DFT results

PBE gives rock-salt aluminum arsenide (Fm-3m) a ρ of 4.515 g/cc, an average nearest-neighbor distance of 2.656 angstrom, a cell length a of 5.312 angstrom and a mean Al-site bond distance (CN = 6) of 2.656 angstrom. When AlAs (zincblende, F-43m) is measured, the density is 3.76 g/cm³.
PBE+D3(BJ) predicts that AuBiAsCl (R3m) has a ρ of 7.363 g/cc, an average nearest-neighbor distance of 2.548 angstrom, a cell length a of 3.951 angstrom, a cell length c of 25.84 angstrom and a mean Cl-site bond distance (CN = 3) of 2.684 angstrom.
PBEsol predicts that Pb2FeN2 (I4/mmm) (remark: not the ground state) has a ρ of 9.870 g/cc, an average nearest-neighbor distance of 2.022 angstrom, a cell length a of 3.795 angstrom, a cell length c of 11.64 angstrom and a mean Fe-site bond distance (CN = 2) of 1.809 angstrom.
r2SCAN gives Tl2CdSe2O6 (R-3m) a ρ of 6.857 g/cc, an average nearest-neighbor distance of 1.983 angstrom, a cell length a of 5.773 angstrom, a cell length c of 19.51 angstrom and a mean Tl-site bond distance (CN = 9) of 3.061 angstrom.
PBE predicts that monoclinic TiSi2O6 (C2) has a ρ of 2.400 g/cc, an average nearest-neighbor distance of 1.653 angstrom, a cell length a of 9.479 angstrom, a b of 5.059 angstrom, a cell length c of 5.775 angstrom and an angle between the a and c axes of the conventional cell of 91.16 deg.
PBEsol gives β′-AgCd a ρ of 10.06 g/cc, an average nearest-neighbor distance of 2.869 angstrom, a cell length a of 3.313 angstrom and a mean Ag-site bond distance (CN = 8) of 2.869 angstrom. As measured, it has a = 3.332 Å (β' (B2), stable below 210 °C).
PBEsol predicts that orthorhombic Zr5HfN6 (Pmmm) has a ρ of 8.488 g/cc, an average nearest-neighbor distance of 2.262 angstrom, a cell length a of 3.206 angstrom, a b of 4.542 angstrom, a cell length c of 9.655 angstrom and a mean Hf-site bond distance (CN = 6) of 2.251 angstrom.
PBEsol predicts that tetragonal Cu2InGaTe4 (I-4) has a ρ of 6.070 g/cc, an average nearest-neighbor distance of 2.590 angstrom, a cell length a of 6.077 angstrom, a cell length c of 12.18 angstrom and a mean Te-site bond distance (CN = 4) of 2.637 angstrom.
PBEsol gives tetragonal CaGe4S5 (I4/mmm) a ρ of 4.102 g/cc, an average nearest-neighbor distance of 2.627 angstrom, a cell length a of 3.824 angstrom, a cell length c of 27.18 angstrom and a mean Ca-site bond distance (CN = 6) of 2.744 angstrom.
r2SCAN predicts that indium phosphide (InP) has a ρ of 4.705 g/cc, an average nearest-neighbor distance of 2.557 angstrom, a cell length a of 5.904 angstrom and a mean In-site bond distance (CN = 4) of 2.557 angstrom. Measurements on it find a density of 4.79 g/cm³ (300 K) and a = 5.869 Å (sphalerite, 291.15 K).
PBE gives orthorhombic TiMoAl4 (F222) a ρ of 4.346 g/cc, an average nearest-neighbor distance of 2.694 angstrom, a cell length a of 5.031 angstrom, a b of 8.372 angstrom, a cell length c of 9.136 angstrom and a mean Mo-site bond distance (CN = 10) of 2.785 angstrom.
PBEsol gives tetragonal Sn2ZrTiO6 (P4mm) a ρ of 5.840 g/cc, an average nearest-neighbor distance of 1.995 angstrom, a cell length a of 5.543 angstrom, a cell length c of 4.372 angstrom and a minimum nearest-neighbour distance for Sn of 2.384 angstrom.
PBE gives Al5As4Sb (R3m) a ρ of 3.722 g/cc, an average nearest-neighbor distance of 2.499 angstrom, a cell length a of 4.124 angstrom, a cell length c of 50.57 angstrom and a mean Al-site bond distance (CN = 4) of 2.528 angstrom.
PBE gives rhombohedral InAuSb2 (R3m) a ρ of 6.965 g/cc, an average nearest-neighbor distance of 2.748 angstrom, a cell length a of 4.543 angstrom, a cell length c of 22.22 angstrom and a mean Au-site bond distance (CN = 4) of 2.720 angstrom.
PBEsol gives K2WAgCl6 (Fm-3m) a ρ of 3.830 g/cc, an average nearest-neighbor distance of 2.648 angstrom, a cell length a of 10.03 angstrom and a mean Cl-site bond distance (CN = 2) of 2.509 angstrom.
PBE gives monoclinic InAg7O4 (C2/m) a ρ of 6.702 g/cc, an average nearest-neighbor distance of 2.111 angstrom, a cell length a of 7.194 angstrom, a b of 6.699 angstrom, a cell length c of 9.717 angstrom and an angle between the a and c axes of the conventional cell of 98.84 deg.
r2SCAN+D3(BJ) predicts that trigonal SnTiS4 (P3m1) has a ρ of 3.837 g/cc, an average nearest-neighbor distance of 2.494 angstrom, a cell length a of 3.544 angstrom, a cell length c of 11.73 angstrom and a mean Ti-site bond distance (CN = 6) of 2.450 angstrom.
PBE gives hexagonal TaNbC2 (P-6m2) a ρ of 9.356 g/cc, an average nearest-neighbor distance of 2.146 angstrom, a cell length a of 3.717 angstrom, a cell length c of 4.418 angstrom and a mean C-site bond distance (CN = 4) of 2.162 angstrom.
PBEsol gives trigonal GaIn2N3 (P3m1) a ρ of 6.695 g/cc, an average nearest-neighbor distance of 2.055 angstrom, a cell length a of 3.417 angstrom, a cell length c of 16.75 angstrom and a mean In-site bond distance (CN = 4) of 2.130 angstrom.
PBE+D3(BJ) predicts that hexagonal Sn2SSe3 (P-6m2) has a ρ of 5.959 g/cc, an average nearest-neighbor distance of 2.770 angstrom, a cell length a of 3.785 angstrom, a cell length c of 22.75 angstrom and a mean Sn-site bond distance (CN = 6) of 2.780 angstrom.
PBEsol gives cubic Sr3PBi (Pm-3m) a ρ of 4.503 g/cc, an average nearest-neighbor distance of 3.087 angstrom, a cell length a of 5.702 angstrom and a mean P-site bond distance (CN = 6) of 2.851 angstrom.
PBEsol gives L12 PtNi3 a ρ of 13.21 g/cc, an average nearest-neighbor distance of 2.546 angstrom, a cell length a of 3.600 angstrom and a mean Pt-site bond distance (CN = 12) of 2.546 angstrom. Experimentally, PtNi3 (Pm-3m) has a = 3.65 Å (L1_2).
PBE predicts that hexagonal SnSi2 (P6/mmm) has a ρ of 4.775 g/cc, an average nearest-neighbor distance of 2.675 angstrom, a cell length a of 4.237 angstrom, a cell length c of 3.911 angstrom and a minimum nearest-neighbour distance for Sn of 3.132 angstrom.
PBEsol predicts that tetragonal Li2BaGa2 (I4/mmm) has a ρ of 4.157 g/cc, an average nearest-neighbor distance of 2.752 angstrom, a cell length a of 4.944 angstrom, a cell length c of 9.498 angstrom and a mean Ba-site bond distance (CN = 18) of 3.561 angstrom.